DFT results

| crystal | space group | case | measured | method | remark | result |
|---|---|---|---|---|---|---|
| Ag6Mo10O33 | P-1 | - | - | revPBE+D3 | D3 may have made this false; of the electrons alone, at long wavelengths | refractive index 2.28; n_max − n_min 0.226 |
| chalcopyrite silver indium telluride | - | on the r2SCAN+rVV10 structure | refractive index = 3.4 (chalcopyrite) | r2SCAN+rVV10 with independent particles and G0W0's gap | at long wavelengths | refractive index 3.00 |
| olivine lithium iron phosphate | - | - | refractive index = 1.7 (triphylite, at 589 nm, greatest principal value), size of the birefringence = 0.008 (triphylite) | PBE+D3 | D3 may have made this false; of the electrons alone, at long wavelengths | refractive index 1.96; n_max − n_min 0.132 |
| euclase (BeAlSiO4(OH)) | - | - | refractive index = 1.66 (euclase, at 589 nm), size of the birefringence = 0.02 (euclase, at 589 nm, natural mineral) | HSEsol | of the electrons alone, at long wavelengths | refractive index 1.65; n_max − n_min 0.0203 |